With DFT-r2SCAN, we obtain for a neutral As-on-Al antisite defect (As<sub>Al</sub>) (site 4 of 6) in Al<sub>6</sub>As<sub>5</sub>Sb (space group P3m1) (supercell size: 48 atoms) a mean outward shift of the defect site's first shell of neighbours of 0.131 Å and a largest shift of a host atom of 0.133 Å.
Calculations on a neutral Ge-on-C antisite defect (Ge<sub>C</sub>) (site 1 of 4) in Ge<sub>7</sub>SiC<sub>4</sub> (space group P3m1) (supercell size: 36 atoms) with DFT-r2SCAN yield a mean outward shift of the defect site's first shell of neighbours of 0.300 Å and a largest shift of a host atom of 0.390 Å.
Calculations on a neutral Al vacancy (next to 3 Ag and 9 Al) in Ag3Al5 (space group P2/m) (32-atom cell) with DFT-r2SCAN yield a mean outward shift of the defect site's first shell of neighbours of -0.026 Å and a largest shift of a host atom of 0.065 Å.
With DFT-r2SCAN, we obtain for a neutral vanadium vacancy defect (Va<sub>V</sub>) (site 1 of 2) in V<sub>3</sub>Sn (space group P4/mmm) (supercell size: 32 atoms) a mean outward shift of the defect site's first shell of neighbours of -0.064 Å and a largest shift of a host atom of 0.155 Å.
Calculations on a neutral Zn vacancy (site 1 of 2) in MgAgZn2 (space group I-4m2) (32-atom cell) with DFT-r2SCAN yield a mean outward shift of the defect site's first shell of neighbours of -0.021 Å and a largest shift of a host atom of 0.034 Å.
With DFT-r2SCAN, we obtain for a neutral Sb-on-P antisite defect (Sb<sub>P</sub>) in B<sub>4</sub>PAs<sub>2</sub>Sb (space group R3m) (supercell size: 32 atoms) a mean outward shift of the defect site's first shell of neighbours of 0.170 Å and a largest shift of a host atom of 0.229 Å.
With DFT-r2SCAN, we obtain for a neutral Ra vacancy defect (v<sub>Ra</sub>) in Ra<sub>2</sub>ZnTeO<sub>6</sub> (space group Fm-3m) (supercell size: 30 atoms) a mean outward shift of the defect site's first shell of neighbours of 0.026 Å and a largest shift of a host atom of 0.174 Å.
With DFT-r2SCAN, we obtain for a neutral La vacancy defect (v<sub>La</sub>) in BaLa<sub>2</sub>O<sub>4</sub> (space group Cmcm) (supercell size: 28 atoms) a mean outward shift of the defect site's first shell of neighbours of 0.460 Å and a largest shift of a host atom of 1.097 Å.
Calculations on a neutral In-on-Pd antisite defect (In<sub>Pd</sub>) in HfPd<sub>4</sub>In<sub>3</sub> (space group I4/mmm) (supercell size: 32 atoms) with DFT-r2SCAN yield a mean outward shift of the defect site's first shell of neighbours of 0.052 Å and a largest shift of a host atom of 0.166 Å.
With DFT-r2SCAN, we obtain for a neutral Hf vacancy defect (v<sub>Hf</sub>) (site 1 of 4) in Hf<sub>4</sub>Zr<sub>2</sub>C<sub>3</sub>N<sub>3</sub> (space group Pmm2) (supercell size: 24 atoms) a mean outward shift of the defect site's first shell of neighbours of 0.110 Å and a largest shift of a host atom of 0.138 Å.
Calculations on a neutral Sb vacancy in La10In3Sb3 (space group P-62m) (32-atom cell) with DFT-r2SCAN yield a mean outward shift of the defect site's first shell of neighbours of -0.010 Å and a largest shift of a host atom of 0.198 Å.
With DFT-r2SCAN, we obtain for a neutral Hf-on-Zr antisite defect (Hf<sub>Zr</sub>) in Hf<sub>2</sub>ZrAgN (space group P4/mmm) (supercell size: 30 atoms) a mean outward shift of the defect site's first shell of neighbours of -0.037 Å and a largest shift of a host atom of 0.037 Å.